DFT results

Compound, Space group, System, Functional, Remark, Result, lab value
Zr6N, P-31m, (10-10) surface, r2SCAN+rVV10, -, surface energy 1.88 J/m², -
Mg₂GaPN₄, "Pc, monoclinic", -, HSE06 hybrid DFT, -, calculated band gap 4.88 eV, -
K2ZnGe2O6, C2221, -, r2SCAN meta-GGA, -, volume 15.4 Å³ per atom, -
FeCo2Sn4, C2/m, -, r2SCANh, -, volume 19.3 Å³ per atom, -
Laves phase U₂Fe₃Ge, -, -, r2SCAN meta-GGA, -, density 12.67 g/cm³; energy above competing phases 11 meV/atom; cohesive energy 4.95 eV/atom; states at Fermi level 1.07 per eV per atom, -
Sc₄Ge₃, "I4̄3d, cubic", -, "r2SCAN, for its lowest face", -, surface energy 1.40 J/m²; work function 3.67 eV, -
CaLaN4, P4/mmm, -, r2SCAN+rVV10, -, largest atomic moment 0.19 μB; magnetisation 0.00 T; size of the spin polarisation at Fermi level 0.00 %; lead of parallel spins over the best other order -8 meV per magnetic atom, -
Ho₃GeSe₂(103) surface, "Immm, orthorhombic", -, r2SCAN+rVV10, -, work function 3.09 eV, -
InNb3O9, P21, -, HSE06 hybrid DFT, -, calculated least direct gap 4.59 eV; calculated band gap with spin-orbit coupling 4.48 eV; density 5.60 g/cm³; energy above competing phases 68 meV/atom, -
Hf₂AsTe₂, "R3̄m, rhombohedral", -, GGA-PBEsol, -, calculated band gap 0.00 eV, -
Zr₃S(023) surface, "Cmcm, orthorhombic", -, r2SCAN+rVV10, -, work function 3.88 eV, -
Na₃AsSe₃, "P2₁3, cubic", -, r2SCAN+rVV10, -, formation energy -0.95 eV per atom, -
Nb₂Pd₃Se₈(100) surface, "Pbam, orthorhombic", -, r2SCAN+rVV10, -, surface energy 0.39 J/m², -
rosiaite-type CaSb₂O₆, -, -, r2SCAN+rVV10, -, formation energy -2.13 eV per atom, -
wolframite NiWO₄, -, elements: metals, r2SCAN meta-GGA, -, energy of the cheapest swap of two unlike atoms 4.34 eV, -
Hf₅Al₂C₃(011̄5) surface, "R3̄m, rhombohedral", -, r2SCAN meta-GGA, -, surface energy 2.18 J/m², -
CaLa2SnO6, R-3, -, r2SCAN meta-GGA, -, formation energy -3.10 eV per atom, -
FeTaO₄, "I4₁md, tetragonal", -, r2SCAN meta-GGA, -, largest atomic moment 3.88 μB; magnetisation 0.00 T; lead of parallel spins over the best other order -134 meV per magnetic atom, "FeTaO4 (P42/mnm): ordered moment 2.96 μB (for Fe, 77 K)"
calcite-type GaBO3, R-3c, -, G0W0 with spin-orbit coupling, -, calculated band gap 7.37 eV, -
stannite Cu2HgGeTe4, I-42m, -, HSE06 hybrid DFT, -, volume 28.8 Å³ per atom, -
SrPr4Sn15, P4/mmm, interstitial F, r2SCAN meta-GGA, 4f moments left out, volume that one added F atom takes up 53.9 Å³; change of the cell's net moment with one F atom added 0.00 μB, -
TaNi₅(010) surface, "Cmmm, orthorhombic", spin-restricted, r2SCAN+rVV10, -, surface energy 2.64 J/m², -
BiSbTe₃, "P2/m, monoclinic", -, rev-vdW-DF2, -, volume 33.9 Å³ per atom, -
Ti₃VO, "Pm3̄m, cubic", -, r2SCAN meta-GGA, -, bulk modulus 160 GPa, -